{"compound": "La3Mg4Al2", "space_group": "C2/m", "method": "r²SCAN", "mean Bader basin volume (La) [Å³]": 29.9, "mean Bader basin volume (Mg) [Å³]": 17.4, "mean Bader basin volume (Al) [Å³]": 42.2}
{"compound": "Gd4O4Se3", "space_group": "Amm2", "method": "r²SCAN", "mean Bader basin volume (Gd) [Å³]": 15.6, "mean Bader basin volume (O) [Å³]": 13.7, "mean Bader basin volume (Se) [Å³]": 29.3}
{"compound": "Zr6Rh7Ga16", "space_group": "Fm-3m", "method": "r²SCAN", "mean Bader basin volume (Zr) [Å³]": 15.3, "mean Bader basin volume (Rh) [Å³]": 19.2, "mean Bader basin volume (Ga) [Å³]": 15.0}
{"compound": "LaYPd4Ga2", "space_group": "Pmc21", "method": "r²SCAN", "mean Bader basin volume (La) [Å³]": 21.1, "mean Bader basin volume (Y) [Å³]": 15.6, "mean Bader basin volume (Pd) [Å³]": 21.3, "mean Bader basin volume (Ga) [Å³]": 15.1}
{"compound": "La3Mg3Zn8", "space_group": "Immm", "method": "r²SCAN", "mean Bader basin volume (La) [Å³]": 24.0, "mean Bader basin volume (Mg) [Å³]": 10.5, "mean Bader basin volume (Zn) [Å³]": 23.3}
{"compound": "LiEuH3", "space_group": "Pm-3m", "method": "r²SCAN", "mean Bader basin volume (Li) [Å³]": 3.0, "mean Bader basin volume (Eu) [Å³]": 19.4, "mean Bader basin volume (H) [Å³]": 9.7}
{"compound": "Cs3NbCl7", "space_group": "P4/mbm", "method": "r2SCAN+rVV10", "mean Bader basin volume (Cs) [Å³]": 38.8, "mean Bader basin volume (Nb) [Å³]": 11.9, "mean Bader basin volume (Cl) [Å³]": 33.0}
{"compound": "Li2Fe(PO4)2", "space_group": "P-1", "method": "r2SCAN+U", "mean Bader basin volume (Li) [Å³]": 3.1, "mean Bader basin volume (Fe) [Å³]": 7.5, "mean Bader basin volume (P) [Å³]": 2.8, "mean Bader basin volume (O) [Å³]": 15.1}